| Compound | Case | Method | Remark | Result |
|---|---|---|---|---|
| reaction cyclo[CCCHCHCH]* → CCHCHCHC* on Al/Cu-terminated θ-CuAl2(101) | - | rev-vdW-DF2 | this method missed its lab check | activation barrier relative to the adsorbed reactant 1.55 eV |
| HCOOH* to HCO* + OH* conversion on an acac-precovered Ir(211) surface (1.6 acac per nm²) | 1.82 nm² cell, acac: acetylacetonate | r2SCAN+rVV10//rev-vdW-DF2 | the same calculation in rev-vdW-DF2 missed its lab check on clean surfaces' barriers; the layer rearranges into a lower form than its reference; the layer has a lower arrangement that the search missed; counts from the reactant's rearranged layer; the top may be too high, as its layer is in a higher form than the reactant's; the search may have missed a lower arrangement of the layer | activation barrier relative to the adsorbed reactant 0.66 eV |
| reaction cyclo[C(CH)CCHCHCH]* → cyclo[CCCHCHCH]* + CH* on Si-terminated ZrSi2(021) (axes c < a < b) | - | RPBE//rev-vdW-DF2 | a much lower path may exist | activation barrier relative to the adsorbed reactant 1.97 eV |
| the reaction MoO(PhEt)* → Mo(PhEt)* + O* on Mo(321) precovered with 13.2 O per nm² | 1.67 nm² cell, PhEt: ethylbenzene | RPBE//rev-vdW-DF2 | the layer has a lower arrangement that the search missed; the barrier may be too high, as the path starts above the reactants' lowest state | activation barrier relative to the adsorbed reactant 1.56 eV |
| reaction Al(C2H5)I2* → Al(C2H5)I* + I* on Al-terminated D023-ZrAl3(110) | - | r2SCAN+rVV10//rev-vdW-DF2 | the same calculation in rev-vdW-DF2 missed its lab check | activation barrier relative to the adsorbed reactant 0.10 eV; transition-state energy referenced to the vapour-phase reactant -2.18 eV |
| elementary step SiHOC(CH3)(CHC(CH3)(O))(ads) → acac(ads) + SiH(ads) on the Pt(111) surface | acac: acetylacetonate | RPBE//rev-vdW-DF2 | - | activation barrier relative to the adsorbed reactant 0.68 eV |
| MoO2Cl2(ads) → MoO2Cl(ads) + Cl(ads) on Mo3Si(110) (Si termination, H precoverage 14.8 nm⁻²) | 1.35 nm² cell | optB88-vdW//rev-vdW-DF2 | the same calculation in rev-vdW-DF2 missed its lab check on clean surfaces' barriers; the layer rearranges into a higher form than its reference, and a lower one may exist; an adsorbed state may be short-lived | activation barrier relative to the adsorbed reactant 0.49 eV |
| the reaction Hf(Cp)* → Hf(cyclo[CCHCHCHCH])* + H* on Hf/N-terminated HfN(100) | - | RPBE//rev-vdW-DF2 | - | activation barrier relative to the adsorbed reactant 1.58 eV |
| Al–Cl bond cleavage in adsorbed AlCpCl2 to AlCpCl* + Cl* on RhAl(110) with mixed Al/Rh termination | - | r2SCAN+rVV10//rev-vdW-DF2 | the same calculation in rev-vdW-DF2 missed its lab check; an adsorbate's ring lies on the surface, and has nearly left its metal | activation barrier relative to the adsorbed reactant 0.22 eV |
| CH3OH* → CH3O* + H* on Ru(0001) precovered with 2.0 CH2CHCHCH2/nm² | 1.02 nm² cell | r2SCAN+rVV10//rev-vdW-DF2 | the same calculation in rev-vdW-DF2 missed its lab check on clean surfaces' barriers | activation barrier relative to the adsorbed reactant 0.54 eV; reverse activation barrier from the separately adsorbed products 1.19 eV |
| surface reaction SiH2I2* → SiHI2* + H* on silicon-terminated CoSi2(111) precovered with 1.8 PF3/nm² | 1.12 nm² cell | r2SCAN+rVV10//rev-vdW-DF2 | the same calculation in rev-vdW-DF2 missed its lab check on clean surfaces' barriers | activation barrier relative to the adsorbed reactant 0.46 eV; reverse activation barrier from the separately adsorbed products 1.78 eV |
| the reaction Mo(N(CH3)2)3* → Mo(N(CH3)2)2* + N(CH3)2* on Mo/Si-terminated tetragonal MoSi2(110) | - | r2SCAN+rVV10//rev-vdW-DF2 | the same calculation in rev-vdW-DF2 missed its lab check | activation barrier relative to the adsorbed reactant 0.96 eV |